Simulation summary

* IGZO (ZnInGaO4) [R3m], sodium in an interstitial position (Na(i)), each chemical potential set to the energy per atom of the pure element: r²SCAN with HSE06 band edges (remark: a lower state may be missing; not checked against measurements) midgap formation energy -0.89 eV, defect charge state q (EF at midgap) 1 e
* PbZrO3 [Pbam], Y on Zr's site, with the pure elements as reservoirs: r²SCAN with HSE06 band edges (remark: not checked against measurements) midgap formation energy 0.88 eV, defect charge state q (EF at midgap) -1 e
* InAl7N8 [Cm], Mo on In's site, an ordered alloy, with the pure elements as reservoirs: HSE06 (remark: a hybrid suits this metal reservoir poorly; not checked against measurements) midgap formation energy 0.35 eV, defect charge state q (EF at midgap) 1 e, ΔEf(q = +3) with the Fermi energy at the VBM -4.60 eV, ΔEf(q = +2) with the Fermi energy at the VBM -3.59 eV, ΔEf(q = +1) with the Fermi energy at the VBM -1.93 eV, ΔEf(q = 0) with the Fermi energy at the VBM 1.72 eV
* YAl3N4 [Cm], tungsten incorporated on the aluminum sublattice (W(Al)), atomically ordered alloy, substitution at the 2a Wyckoff site, 4 neighbouring N atoms, average site–N distance 1.96 Å, atoms exchanged with the pure elements: HSE06 (remark: a hybrid suits this metal reservoir poorly; not checked against measurements) midgap formation energy 3.02 eV, defect charge state q (EF at midgap) 2 e, ΔEf(q = +3) with the Fermi energy at the VBM -2.57 eV, ΔEf(q = +2) with the Fermi energy at the VBM -0.72 eV, ΔEf(q = +1) with the Fermi energy at the VBM 1.90 eV, ΔEf(q = -1) with the Fermi energy at the VBM 7.84 eV